At the GGA-PBE level, TlMgLaMoO6 (F-43m) shows a hole mass (harmonic mean over directions) of 1.068 m_e.

According to PBE+D3(BJ), ordered W0.75Mo0.25Se2 (Imm2) (under biaxial strain of -3% in the (010) plane) has a hole mass (harmonic mean over directions) of 0.605 m_e, an energy relative to the unstrained cell of 27.70 meV/atom and a mean in-plane stress, positive in tension of -7.769 GPa.

At the DFT-LDA level, SrPbSnTiO6 (I-4) shows a hole mass (harmonic mean over directions) of 1.270 m_e.

According to revTPSS, ordered Cd0.2Hg0.4Zn0.4S (Imm2) has a hole mass (harmonic mean over directions) of 0.261 m_e.